hydroxylated m-HfO$_2$(-111) with 2.3 terminal OH, 2.3 bridging OH and 2.3 H$_2$O per nm², surface Hf atom (bonded to 7 O; 2.0 Å below the adsorbate-free surface's top heavy atom) beside intact adsorbed Hf(NMe2)4, coverage 0.76 per nm² by HSE06 ΔSCF on r²SCAN+rVV10 geometries (remark: its lab check passed, but had no case like this; at best metastable, as a reacted form is lower; a bond of the surface opens; less sure for a transition metal in a compound) → Hf 4f7/2 binding energy shift relative to the substrate peak 0.27 eV
hydroxylated α-Al2O3(0001), with 15.3 bridging OH per nm², Hf atom (in a molecule with no bond to the surface; bonded to O and 11 C) of intact adsorbed Hf(MeCp)2Me(OMe), coverage 0.73 per nm² by HSE06 ΔSCF on r²SCAN+rVV10 geometries (remark: not checked against measurements; less sure for a transition metal in a compound) → core-level Hf 4f7/2 binding-energy shift (relative to Hf bonded to O and 11 C in gaseous Hf(MeCp)2Me(OMe)) -0.63 eV